Calculated properties

At the DFT-PBE level, ordered MgIn<sub>0.5</sub>Ga<sub>0.5</sub>AlO<sub>4</sub> (space group No. 6) shows a crystal density of 4.491 g/cm^3, an average nearest-neighbor distance of 1.942 Å, a unit-cell parameter a of 5.615 Å, a lattice constant b of 3.239 Å, a c of 8.637 Å and an angle β between the conventional lattice vectors a and c of 102.3 °.
At the PET-OMAD-S (machine-learned potential) level, Ti3C2Ge (space group P63/mmc) (-1.2% biaxial strain in the (0001) plane) shows a volume per atom of 11.8 A^3/atom.
According to DFT-PBE, Ga<sub>2</sub>AlAs<sub>3</sub> (space group No. 44) (in the Ga<sub>2</sub>AlP<sub>3</sub> lattice) (remark: without LO-TO splitting) has a highest-frequency Γ mode without LO–TO splitting of 402 cm^-1.
At the SevenNet-l3i5 (machine-learned potential) level, monoclinic CuGaO4Si (space group Cc, no. 9) (-0.5% biaxial strain in the (001) plane) (remark: doubtful: it relaxed to a cell whose proportions differ from the given one's by over 8%) shows a volume per atom of 11.6 A^3/atom.
At the DFT-PBEsol level, HfWTi2O8 (space group Cmmm) (-3% uniaxial strain along [100], other dimensions held) shows an electronic DOS in a window of about ±0.4 eV centered on the Fermi energy of 0.508 states/eV per atom, a largest single-site spin moment (m<sub>max</sub>) of 0.000 Bohr magnetons and a spin polarisation near the Fermi level of 27.28 %.
At the AM05 level, Ti<sub>2</sub>Ni (space group No. 227) (P = 6 GPa) shows a theoretical band gap of 0.00 eV.
At the DFT-PBE level, Ta<sub>2</sub>Mo (space group No. 69) shows an electronic DOS in a window of about ±0.2 eV centered on the Fermi energy of 0.900 states/eV per atom and an avg. Fermi velocity v<sub>F</sub> of 5.624 10⁵ m/s.
At the rev-vdW-DF2 level, CdBi4Te7 (space group P-3m1) shows a volume per atom of 33.6 A^3/atom.